Calculated properties

C-substituted AlSb (F-43m, 1.56% C occupancy on the Al site, 2.7×10²⁰ cm⁻³), periodic impurity array (q = 0), undoped r2SCAN+rVV10 latt. params., w/o SOC by TASK on r²SCAN geometries (remark: not checked against measurements) => percentage contribution of carbon to the conduction band minimum (CBM) 6.4 %, conduction-band-edge spin splitting ΔEc (minority − majority) 0.054 eV